When the (100) surface of ε-HfH2 (I4/mmm) (5.2 Å film) is calculated with LDA (VWN), the D(E) averaged from about 0.2 eV below to about 0.2 eV above EF is 0.316 states/eV per atom. We ran r²SCAN+D3(BJ)-ATM on the (10-10) face of molybdenum mononitride (P6_3/mmc) (d_slab = 9.8 Å) and found that its D(E) averaged from about 0.2 eV below to about 0.2 eV above EF is 0.486 states/eV per atom. When a film, in (001) orientation, of metallic silver (thickness ≈ 10 Å, Cu substituted for the outermost Ag) is calculated with PBE, the D(E) averaged from about 0.2 eV below to about 0.2 eV above EF is 0.285 states/eV per atom. When CdSnTe2 (R-3m) is calculated with WC, the D(E) averaged from about 0.2 eV below to about 0.2 eV above EF is 0.269 states/eV per atom and the mean Fermi velocity ⟨vF⟩ is 5.829 10⁵ m/s.